Simulation summary

PuFeSrO6 in P-31c by DFT-HSE06 => theoretical E_gap 2.75 eV
BiRb3Se3 in P2_13 by r2SCAN shifted to the HSE06 gap + SOC => linear absorption coefficient (direct transitions, 589 nm) 0.00 per μm, ideal PCE at 0.5 μm absorber thickness (direct transitions only) 11.0 %
V2AuPdS4 in P-3m1 by DFT-r2SCAN => V/N 16.5 Å^3/atom
CaZn4 in I4/mmm by DFT-r2SCAN => closest Zn–Zn contact distance 2.43 angstrom, shortest Ca–Zn bond length 2.99 angstrom
In2Nb3TiC2 in P3m1 by DFT-r2SCAN => V/N 15.6 Å^3/atom
PdCs2H2 in I4/mmm by r2SCAN+rVV10 => DOS effective mass m_d* of the conduction band 1.0 m_0, effective conduction band density of states (300 K) 2.6e+19 cm⁻³, ΔE to next CB 1.26 eV, m_h* 2.0 m_0, effective hole mass for density of states calculations 11 m_0, N_v at 300 K 9.1e+20 cm⁻³
Bi2GaAlO6 in P21/c by r2SCAN shifted to the HSE06 gap => energy at which direct absorption first reaches 1 per micrometre 4.01 eV, theoretical excess of the optical onset over the energy gap 0.28 eV, energy at which direct absorption first reaches 10 per micrometre 4.26 eV, linear absorption coefficient (direct transitions, 589 nm) 0.00 per μm, ideal PCE at 0.5 μm absorber thickness (direct transitions only) 0.0 %
Rh5VTi2 in Pbam by DFT-r2SCAN => V_zz at the Ti nucleus -0.92 ×10²¹ V/m², Ti-site field-gradient asymmetry parameter 0.74, Ti NQCC (absolute value) 5.49 MHz, maximum titanium nuclear quadrupole resonance (NQR) frequency 1.11 MHz, V_zz at the V nucleus 2.62 ×10²¹ V/m², V-site field-gradient asymmetry parameter 0.62
AsCl3 in P2_12_12_1 by r2SCAN+rVV10 => DOS effective mass m_d* of the conduction band 2.0 m_0, effective conduction band density of states (300 K) 7.3e+19 cm⁻³, ΔE to next CB 0.00 eV, m_h* 4.3 m_0, effective hole mass for density of states calculations 12 m_0, N_v at 300 K 1e+21 cm⁻³
C3H8NO6PZn in P2_1/c by r2SCAN+rVV10 shifted to the HSE06 gap => refractive index at 589 nm for light polarized along c 1.58, refractive index for 589 nm light polarised parallel to the b-axis 1.61, refractive index n_a at 589 nm 1.62
Ga3RuNi2Zr3 in P-62m by DFT-r2SCAN => V_zz at the Zr nucleus 1.41 ×10²¹ V/m², Zr-site field-gradient asymmetry parameter 0.46, Zr NQCC (absolute value) 6.01 MHz, maximum zirconium nuclear quadrupole resonance (NQR) frequency 1.74 MHz, V_zz at the Ni nucleus 5.95 ×10²¹ V/m², Ni-site field-gradient asymmetry parameter 0.00
VCsSbI6 in P312 by r2SCAN+U+rVV10 => spacing between the uppermost valence band and the next one of like spin 0.02 eV
MnNbP2O8 in P2_1/m by r2SCAN+U => mean Bader basin volume V_Bader of Mn 10.8 Å3, mean Bader basin volume V_Bader of Nb 11.0 Å3, mean Bader basin volume V_Bader of P 2.8 Å3, mean Bader basin volume V_Bader of O 15.2 Å3
MgFeC2O6 in P-1 by DFT-HSE06 => theoretical min. direct gap 4.01 eV
Sr3MgV2O9 in P-3m1 by DFT-r2SCAN => band gap pressure coefficient 8.7 meV/GPa, theoretical ∂E_g/∂(ln V) -1.31 eV, theoretical V(∂E_g^dir/∂V) -2.21 eV, bulk modulus 151 GPa
In3Cu2PtSc3 in P-62m by DFT-r2SCAN => Sc 3d electron count per atom (filled states) 1.8, occupied Sc 3d band center relative to the Fermi level -1.76 eV, Pt 5d electron count per atom (filled states) 9.0, occupied Pt 5d band center relative to the Fermi level -3.60 eV, Cu 3d electron count per atom (filled states) 9.7, occupied Cu 3d band center relative to the Fermi level -3.25 eV
SrMgGaGe2 in I-4m2 by DFT-r2SCAN => V_zz at the Ge nucleus -14.3 ×10²¹ V/m², Ge-site field-gradient asymmetry parameter 0.41, Ge NQCC (absolute value) 67.7 MHz, maximum germanium nuclear quadrupole resonance (NQR) frequency 11.1 MHz
PdCa2Ge3 in P6/mmm by DFT-r2SCAN => Pd 4d electron count per atom (filled states) 9.5, occupied Pd 4d band center relative to the Fermi level -3.21 eV, Ge 4s electron count per atom (filled states) 1.5, occupied Ge 4s band center relative to the Fermi level -8.77 eV, Ge 4p electron count per atom (filled states) 3.3, occupied Ge 4p band center relative to the Fermi level -2.84 eV
IrRh3Y2P4 in P-4m2 by DFT-r2SCAN => optical reflectivity R at 450 nm 43 %, optical reflectivity R at 550 nm 47 %, optical reflectivity R at 633 nm 48 %, optical reflectivity R at 650 nm 50 %
VSe3 in P2_1/m by r2SCAN+rVV10 => mean Bader basin volume V_Bader of V 10.0 Å3, mean Bader basin volume V_Bader of Se 24.9 Å3
NiCaSi2 in R-3m by DFT-r2SCAN => L* 67, CIELAB a* 0.00, colour coordinate b* 3, CIELAB chroma 3
KV4P7O24 in P-1 by r2SCAN+U => spacing between the uppermost valence band and the next one of like spin 0.06 eV
CdCa3Br6Cl2 in C2/m by r2SCAN+rVV10 => m_h at 14° to the (001) plane normal 1.9 m_0, hole effective mass along b 6.1 m_0, hole band mass in a direction inclined at 14° to [100] 9.8 m_0
LaIrAl11 in C2/m, 193Ir Mössbauer spectrum by DFT-r2SCAN => Ir isomer shift δ (vs. Ir metal) 0.27 mm/s